DFT results

aqueous [Ta(C7H4O3)(OH)3(H2O)] (distorted octahedral, singlet, ligand bound by 1 carboxyl O and 1 phenolic O; ligand, in any protonation state: salicylate) was studied in ωB97M-V/SMD//B3LYP-D4 with no outer waters, where its Ta charge in Knizia's intrinsic atomic orbital scheme equals 2.00 e, its intrinsic atomic orbital charge on the salicylate ligand equals -1.10 e, its ⟨q_IAO⟩ of the OH ligands equals -0.36 e, its intrinsic atomic orbital (IAO) charge of the aqua ligand equals 0.19 e and its IAO charge on the most positive H equals 0.443 e.